First-principles data

We ran r2SCAN on Zr-doped SnO2 (P42/mnm, 2.08% of Sn sites substituted, 5.7×10²⁰ cm⁻³) (periodic neutral impurities, r2SCAN lattice of the undoped host) (remark: not checked against measurements) and found that its ⟨Δa/a⟩ expected on full cell relaxation is 0.050 %, its strain along the c axis if the cell were allowed to relax is 0.044 %, its lattice strain perpendicular to the c axis upon cell relaxation is 0.052 %, its Δa/a per unit doping concentration is 0.86 Å³ and its calculated band gap change due to dopant-induced lattice strain alone is -0.017 eV. We ran ωB97M-V/SMD//B3LYP-D4 with no outer waters on the aqueous species Mn(HO2)(H2O)5²⁺ (octahedral, quintet, ligand bound by 1 O, protonated at O; ligand, in any protonation state: peroxide) (remark: spin-contaminated) and found that its HOMO energy is -10.612 eV, its LUMO level (possibly a diffuse orbital) is -1.880 eV, its continuum solvation energy is -936.1 kJ/mol and its electric dipole moment with respect to the center of mass is 9.75 D. When gaseous AlF2I⁺ (doublet, cation of: difluoroiodoaluminium) is calculated with ωB97X-D3(BJ), the centre-to-ligand Al–F distance is 1.612 Å, the Al–I separation is 2.578 Å, the F-Al-F bond angle is 143 deg and the angle F-Al-I is 109 deg. We ran LAK on r²SCAN geometries on an O atom (bonded to 4 In at 2.20 to 2.23 Å) in underdense amorphous InGaZnO4 of density 5.53 g/cm³ (undefected host, quenched structure no. 5) (remark: such values missed their lab check; a learned potential made the glass) and found that its NQCC C_Q for ¹⁷O is -1.67 MHz. We ran r²SCAN+rVV10 on the band of the antisymmetric Mo-F stretch of F bonded to Mo (mixed with the Mo-O stretch of OH bonded to Mo; bend of OH bonded to two Al; the higher in wavenumber of 2 such; one mode per cell) at the reacting site after the step O-MoF5* + H2O → O-MoF4(OH)* + HF (earlier: MoF6 binds at O-H and loses F as HF) on hydroxylated α-Al2O3(0001) slab bearing 15.3 bridging OH per square nanometer of surface (simulation cell of 1.4 nm²) (remark: such values missed their lab check in r2SCAN+rVV10; the product may have lower forms; less sure, as it couples to atoms that were held) and found that its harmonic frequency is 670 cm^-1 and its harmonic vibrational frequency upon H-to-D isotopic substitution is 660 cm^-1. We ran HSE06 on a Ge vacancy near the interface of pseudomorphic Si0.75Ge0.25 on Si(001) (2.1 Å into the Si0.75Ge0.25 from interface 1, at a site bonded to 4 Si) (remark: one site in one model) and found that its net spin magnetic moment in charge state +2 is 0.00 μB and its shortest Si–Si internuclear distance across the vacancy with defect charge q = +2 is 3.82 Å. When the gas-phase dissociative electron attachment e⁻ + C2F3Br → CFBrCF + F⁻ (parent molecule: bromotrifluoroethylene) is calculated with ωB97M-V//ωB97X-D3(BJ) (remark: not checked against measurements), the 0 K thermochemical limit for the reaction is 2.13 eV. When HCO* → CO* + H* on Al/Rh-terminated RhAl(110) is calculated with RPBE//rev-vdW-DF2 (remark: not checked against measurements), the Δ_rE for separately adsorbed species is -1.11 eV. We ran rev-vdW-DF2 on Au adatom on a freestanding 2H-WS2 monolayer (remark: such values missed their lab check) and found that its donor level (+/0) above E_v is 0.18 eV, its donor level (+/0) below E_c is 1.69 eV, its absolute (+1/0) transition level (vacuum level = 0) is -5.75 eV, its acceptor level (0/−) above E_v is 1.62 eV, its acceptor level (0/−) below E_c is 0.25 eV and its absolute (0/-1) transition level (vacuum level = 0) is -4.31 eV. We ran ωB97M-V//PBE0-D3(BJ) on the gas-phase reaction Ga(NEtMe) → Ga + NEtMe (remark: not checked against measurements) and found that its bond dissociation enthalpy at 298 K is 298.2 kJ/mol, its Δ_rG (298 K, 1 bar) is 258 kJ/mol, its Δ_rG (500 K, 1 bar) is 231 kJ/mol and its Δ_rG (700 K, 1 bar) is 204 kJ/mol. We ran r²SCAN+rVV10 on Ce-substituted ZrO2 (monoclinic, P21/c) with a Ce cation fraction of 3.12% (cell and ions relaxed to zero stress, single Zr31CeO64 SQS cell) and found that its lattice angle β is 99.0 deg and its cell volume per cation is 35.26 Å³. When an O atom (bonded to 2 In, 1 Ga and 2 Zn at 2.05 to 2.32 Å) in In-Ga-Zn oxide (amorphous, 1:1:2 metal atomic ratio) (undefected host, quenched structure no. 6) is calculated with r2SCAN (remark: such values missed their lab check; a learned potential made the glass), the NQCC C_Q for ¹⁷O is 2.62 MHz and the η_Q is 0.64.